compound & case & method & remark & segregation energy from the film's middle (negative if favorable) [eV per Sn] \\
\hline
a free-standing (-111) film of 6 cation layers cut from monoclinic (P21/c) ZrO2 & bare, doped with 1 Sn for Zr per 44 Å² cell, dopants in the second cation layer & one-shot HSE06 on r2SCAN+rVV10 orbitals and geometries & the same calculation in r2SCAN+rVV10 missed its lab check & -0.069 \\